Simulation summary

ZrRh3B (Pm-3m) | r2SCAN meta-GGA | shear modulus 106 GPa | tensile modulus 276 GPa | lateral contraction ratio ν 0.31 | mass density 9.82 g/cm^3 | bulk modulus −V(∂P/∂V) 236 GPa | universal anisotropy index A^U 0.24
Ag2CuPt3 (P-3m1) | r2SCAN meta-GGA | shear modulus 63.8 GPa | tensile modulus 172 GPa | lateral contraction ratio ν 0.35 | mass density 15.7 g/cm^3 | bulk modulus −V(∂P/∂V) 190 GPa | universal anisotropy index A^U 1.3